formula & symmetry & functional & remark & result & observed \\
\hline
AlInN2 & Pmn2_1 & RS-DDH & - & calculated bandgap 2.43 eV & Al0.5In0.5N (alloy, wurtzite, P63mc): optical gap 2.56 eV (film, sputtered on sapphire, degenerate n-type 10^20-10^21 cm-3, Burstein-Moss shifted) \\
YGaO2S & P4mm & SevenNet-0 (machine-learned potential) & without LO-TO splitting & ω_max(Γ) 520 cm^-1 & - \\
PbSn2Si & I-42d & PET-OMat-S (machine-learned potential) & - & formation energy 0.19 eV/atom & - \\
W2InGaO8 & Imm2 & SevenNet-l3i5 (machine-learned potential) & - & bulk modulus B0 185 GPa & - \\